Calculated properties

## rhombohedral MgBa2B2O6 (R-3m)
HSE06@PBE results
calculated E_g (direct): 6.656 eV